Calculated properties

crystal; space group; system; method; result
Pb2NbSnO6; P4/mmm; -; DFT (PBEsol); formation energy from the elements -1.77 eV per atom
WMoN; R3m; at 3 GPa; DFT (PBE); "density of states N(E) averaged over approximately E_F ± 0.2 eV 0.544 states/eV per atom; mean magnitude of the group velocity on the Fermi surface 4.037 10⁵ m/s"